compound  system  theory  remark  thermodynamic transition level ε(+2/+1) relative to the 4H-SiC valence band maximum [eV]
P substituting for the Si atom at a dangling-bond site (three C back bonds) near the interface between SiO2 and the polar faces of 4H-SiC  0.8 Å into the 4H-SiC from interface 1, the Si face, (0001), of 4H-SiC against SiO2  DFT-r2SCAN  one site in one model; one charge is only metastable; the same calculation in HSE06 missed its lab check  -0.37